DFT results

cubic AlIr (Pm$\bar{3}$m), 0.2 at.% Ir-rich by PBEsol + transition-state theory with r2SCAN vibrations (remark: the same calculation in r2SCAN missed its lab check on diffusion in compounds; pairs of vacancies form at almost no cost in this crystal; a lower path may exist) → activation energy for net-transport (not tracer) diffusion of Ir at 300 °C 3.34 eV, log10 of the mass-transport (non-tracer) diffusion coefficient of Ir in cm²/s at 100 °C -48.0, log10 of the mass-transport (non-tracer) diffusion coefficient of Ir in cm²/s at 300 °C -32.3, log10 of the mass-transport (non-tracer) diffusion coefficient of Ir in cm²/s at 400 °C -27.9, frequency factor D$_0$ for net Ir transport (not the tracer value) 0.001 cm²/s